DFT results

- reaction AlH3(N(CH3)3)* → AlH3* + N(CH3)3* on Al/Ni-terminated NiAl(110) precovered with 2.1 PF3 per nm², 0.94 nm² surface supercell: r2SCAN+rVV10//rev-vdW-DF2 (remark: the same calculation in rev-vdW-DF2 missed its lab check on clean surfaces' barriers; only an estimate, as no saddle converged; the clean surface's value is doubtful) energy of the transition state less that on the clean surface, both relative to the gas -0.12 eV